Simulation summary

We ran PBE0-D3(BJ)//ωB97X-D3(BJ) on gaseous PtO3 (name: platinum trioxide) (remark: not checked against measurements) and found that its vertical electron affinity is 2.84 eV, its EA_adiab is 3.03 eV and its anion VDE is 3.19 eV. We ran B2GP-PLYP-D3(BJ)//ωB97X-D3(BJ) on gaseous NbS (name: niobium monosulfide) (remark: not checked against measurements) and found that its vertical electron affinity is 1.03 eV. We ran ωB97M-V//ωB97X-D3(BJ) on gaseous Cu(hfac) (name: (hexafluoroacetylacetonato)copper) (remark: not checked against measurements) and found that its vertical electron affinity is 0.91 eV, its EA_adiab is 1.50 eV and its anion VDE is 1.91 eV. We ran B2GP-PLYP-D3(BJ)//ωB97X-D3(BJ) on gaseous ScI2(OH) (name: hydroxodiiodoscandium) (remark: not checked against measurements; probably a little low, as the bonds to iodine come out too short) and found that its vertical electron affinity is 1.17 eV and its anion VDE is 1.59 eV. When gaseous RhI3 (name: rhodium triiodide) is calculated with CCSD(T)//ωB97X-D3(BJ) (remark: not checked against measurements; a ground state's spin is unsure; probably a little low, as the bonds to iodine come out too short), the vertical electron affinity is 2.73 eV. When gaseous BHBr2 (name: dibromoborane) is calculated with B2GP-PLYP-D3(BJ)//ωB97X-D3(BJ) (remark: not checked against measurements), the vertical electron affinity is 0.08 eV, the EA_adiab is 0.52 eV and the anion VDE is 1.47 eV. When gaseous VO2F (name: fluorodioxovanadium) is calculated with CCSD(T)//ωB97X-D3(BJ) (remark: not checked against measurements), the vertical electron affinity is 2.24 eV and the EA_adiab is 2.67 eV. We ran ωB97M-V//ωB97X-D3(BJ) on gaseous Co(NMe2)2 (name: bis(dimethylamido)cobalt) (remark: not checked against measurements; not a one-electron transition, so may not be a spectrum's first strong band) and found that its vertical electron affinity is 1.02 eV and its anion VDE is 1.18 eV.